DFT results

Q: What does DFT (PBEsol) give for the (110) surface of CoNi [P4/mmm] (5.2 Å film)?
A: The theoretical band gap is 0.0 eV.

Task: estimate the r2SCAN meta-GGA result for a sheet of FeNiS2 (remark: doubtful).
Answer: work function 5.0 eV